Computed values

Co₄Si [#87], ferromagnetic by r2SCAN -> cell volume per atom 10.8 Å³ per atom
O₅TaW [#15] by HSE06 -> computed band gap 0.00 eV
BrLiO₂ [#138], +2.4% biaxial strain parallel to (001) by DD-RSH-CAM -> computed band gap 5.16 eV
CrGaRu [#156] by LDA (remark: doubtful) -> total magnetic moment per atom 0.19 μB per atom